DFT results

optB88-vdW gives the Bi_Se defect (site 2 of 3) in NbSSe3W (P3m1) (8.33% Bi) (remark: doubtful) a density of states within about 0.4 eV of the Fermi level of 0.527 states/eV per atom. DFT (LDA) predicts that the Pt_Ni defect in Al2CuNi (P4/mmm) (25% Pt) has a density of states within about 0.4 eV of the Fermi level of 0.256 states/eV per atom. LAK gives HfTiC2 (R-3m) a density of states within about 0.4 eV of the Fermi level of 0.126 states/eV per atom. DFT-PBEsol predicts that the Va_Ti[0] defect (site 2 of 2) in NbO8Ti3 (Cmmm) (24-atom cell) (remark: doubtful: the average over energy may be far from the value at the Fermi level itself, and can even change the other way) has a density of states within about 0.4 eV of the Fermi level of 0.515 states/eV per atom. DFT-r2SCAN gives the Va_Mn[0] defect in Co4GaMn2Si (R-3m) (32-atom cell) a density of states within about 0.4 eV of the Fermi level of 0.562 states/eV per atom, a spin polarisation near the Fermi level of 12.00 %, a net spin moment of the cell of 34.92 μB and a largest spin moment on one atom of 2.967 μB. DFT-PBEsol predicts that the Va_S[0] defect (next to 3 Sn) in S4Sn3Te4Ti (R3m) (24-atom cell) has a density of states within about 0.4 eV of the Fermi level of 0.494 states/eV per atom. DFT-PBEsol predicts that HfMo3N6Nb2 (P-6m2) has a density of states within about 0.4 eV of the Fermi level of 0.450 states/eV per atom. DFT-PBE predicts that Hf2N3Ti (Immm) has a density of states within about 0.4 eV of the Fermi level of 0.383 states/eV per atom. DFT-r2SCAN predicts that GePb2 (I-4m2) has a density of states within about 0.4 eV of the Fermi level of 0.232 states/eV per atom. DFT-PBEsol predicts that the Al_Si defect (site 8 of 8) in ordered Hf0.125Ti0.875Si (Pm) (3.12% Al) has a density of states within about 0.4 eV of the Fermi level of 0.397 states/eV per atom. DFT (LDA) gives the Y_Hf defect in cubic Laves phase HfW2 (1 in 8) a density of states within about 0.4 eV of the Fermi level of 0.531 states/eV per atom. PBE+D3(BJ) gives the Va_Pt[0] defect (site 2 of 3) in Pt3SSe5 (P3m1) (36-atom cell) a density of states within about 0.4 eV of the Fermi level of 0.333 states/eV per atom. DFT (LDA) gives rock-salt GaAs (Fm-3m) (remark: doubtful) a density of states within about 0.4 eV of the Fermi level of 0.482 states/eV per atom. rVV10 predicts that the O_N defect (site 2 of 2) in delta-MoN (P6_3mc) (12.5% O) has a density of states within about 0.4 eV of the Fermi level of 0.380 states/eV per atom. GFN1-xTB (tight binding) gives C6Li (Cmmm) a density of states within about 0.4 eV of the Fermi level of 0.181 states/eV per atom. DFT-r2SCAN gives the As_Te defect (site 5 of 5) in GaGeIn3Te5 (C2) (1 in 15) a density of states within about 0.4 eV of the Fermi level of 0.367 states/eV per atom.